Formula, Space group, Functional, Remark, ΔHf [eV per atom]
PVS2Se2, P3m1, DFT-LDA, doubtful: it includes the strain energy of another functional's geometry, -0.38